DFT results

| Compound | Space group | Case | Functional | Remark | Result | experimental value |
|---|---|---|---|---|---|---|
| Hf2NbAg | P4/mmm | - | DFT-PBEsol | - | lowest zone-center optical phonon frequency (negative if imaginary) 93.70 cm⁻¹; basal-plane resistivity due to electron-phonon scattering at room temperature 26.97 μΩ cm; e-ph resistivity at room temperature (I ∥ c) 34.23 μΩ cm; electron-phonon coupling parameter 0.649; electron mean free path at room temperature 3.499 nm | - |
| SrCu2Ga | C2/m | - | DFT-HSE06 | - | lowest zone-center optical phonon frequency (negative if imaginary) 67.96 cm⁻¹ | - |
| niobium monoxide | Pm-3m | +3% (110) biaxial strain | DFT-HSE06 | - | lowest zone-center optical phonon frequency (negative if imaginary) 76.61 cm⁻¹ | - |
| CaLaPd2Sb2 | P-3m1 | at the lattice parameters of BaLaPd2Sb2 | LDA+U+SOC | - | DOS within ~0.2 eV of E_F 0.318 states/eV per atom | - |
| SrMg2Sn2 | I4/mmm | +1.2% uniaxial strain along [110] | MACE-MPA-0 (machine-learned potential) | - | lowest zone-center optical phonon frequency (negative if imaginary) 45.94 cm⁻¹ | - |
| BaAuCu | P-6m2 | - | vdW-DF2 | without LO-TO splitting | maximum zone-center phonon frequency (no LO-TO splitting) 111 cm⁻¹ | - |
| Zr2CN | Pmma | - | r²SCAN+SOC | - | DOS within ~0.2 eV of E_F 0.368 states/eV per atom | - |
| CaGeTe2 | R-3m | pressurized to 3 GPa | PET-OMat-S (machine-learned potential) | - | average volume per atom 28 Å³/atom | - |
| SbInO3 | Pnma | - | HSE12 | - | average volume per atom 13 Å³/atom | - |
| YScO3 | Pnma | - | DFT-r2SCAN | - | ε_s 26 | YScO3 (amorphous): static permittivity 17 (film) |
| HfCoGe2 | P4/nmm | - | DFT-PBEsol | - | average volume per atom 15 Å³/atom | - |
| Ba3SrTa2O9 | P-3m1 | +1.2% (10-10) biaxial strain | DFT-HSE06 | - | computed energy band gap 5.0 eV | - |
| YAlHfN2 | C2/m | - | HSE06+D3(BJ) | - | average volume per atom 13 Å³/atom | - |
| TaRhPt | Imm2 | - | DFT-HSE06 | doubtful: it relaxed to a cell whose proportions differ from the given one's by over 8% | computed energy band gap 0.0 eV | - |
| strontium orthogermanate | P2_1/m | - | WC | - | computed energy band gap 3.6 eV | - |
| Na2CuGaF6 | C2/m | on the lattice of Ag2CuGaF6 | DFT-r2SCAN | - | computed energy band gap 2.7 eV | - |
| CdAg6Al | P-6m2 | - | DFT-r2SCAN | - | basal-plane resistivity due to electron-phonon scattering at room temperature 7.368 μΩ cm; e-ph resistivity at room temperature (I ∥ c) 4.987 μΩ cm; electron-phonon coupling parameter 0.304; electron mean free path at room temperature 18.81 nm | - |
| Ca4Mg4SnGe3 | I4mm | - | DFT-HSE06 | - | B_0 46 GPa | - |
| Ti4GaGe | P4/mmm | - | DFT-PBEsol | - | formation enthalpy -0.5 eV atom⁻¹ | - |
| H4FeO2Br2 | C2/m | - | LDA+U | - | computed energy band gap 0.0 eV | - |
| KAgC2 | P4/mmm | - | PET-OMat-S (machine-learned potential) | - | lowest zone-center optical phonon frequency (negative if imaginary) 69.06 cm⁻¹ | - |
| BaIrZnIn | R3m | - | DFT-r2SCAN | - | average volume per atom 26 Å³/atom | - |
| BaAgCuZn | R3m | - | DFT-PBEsol | - | average volume per atom 24 Å³/atom | - |
| Al3Ga2PAs4 | Imm2 | pressurized to 1 GPa | DFT-r2SCAN | - | lowest zone-center optical phonon frequency (negative if imaginary) 70.88 cm⁻¹ | - |
| YScAlN3 | P3m1 | - | N12 | - | G_H 120.6 GPa; Hill Young's modulus E_H 302.6 GPa; elastic stiffness c11 370.7 GPa; elastic stiffness c12 133.7 GPa; elastic stiffness c13 100.6 GPa | - |
| Ba3Sb2O8 | R-3m | -2.4% (0001) biaxial strain | DFT-PBEsol | - | average volume per atom 17 Å³/atom | - |
| MnGa2In6 | P-62m | - | DFT-PBEsol | doubtful: it relaxed to a cell whose proportions differ from the given one's by over 8% | computed energy band gap 0.0 eV | - |
| rock-salt MgSe | Fm-3m | +1.2% uniaxial strain along [001] | r²SCAN+D3(BJ) | - | average volume per atom 20 Å³/atom | - |
| Hf2C | P4_2/mnm | - | DFT-PBEsol | - | DOS within ~0.2 eV of E_F 0.585 states/eV per atom; Drude plasma energy ħω_p averaged over directions 4.086 eV; unscreened plasma energy in the basal plane 3.773 eV; ω_p ∥ c 4.650 eV; direction-averaged ρλ 13.03 10⁻¹⁶ Ω m²; in-plane ρλ product 14.91 10⁻¹⁶ Ω m² | - |
| Sr2IrRuFe2Ge4 | C222 | - | DFT-PBEsol | - | ΔE_mix vs. I-4m2 SrRuFeGe2 and I-4m2 SrIrFeGe2 1.333 meV/atom; ν_VRH 0.263; longitudinal sound velocity v_l (polycrystalline) 4.513 km s⁻¹; speed of sound (shear waves, polycrystal) 2.561 km s⁻¹; elastic-constant Debye temperature T_D 323.5 K | - |
| ScInCu2O4 | P-3m1 | 1 + 1 superlattice | GLLB-SC | - | computed energy band gap 2.3 eV | - |
| SrMgAg2Ga2 | P-3m1 | - | PET-OMAD-S (machine-learned potential) | - | formation enthalpy -0.3 eV atom⁻¹ | - |